Calculated properties

Formula; Space group; Case; Method; Vacuum work function [eV]
AgSbSe3; C2/m; (100) surface, 13.6 Å film; r2SCAN meta-GGA; 5.40
AuBa3; R-3m; (11-20) surface plane, 11.5 Å thick film; r2SCAN+D4+SOC; 2.38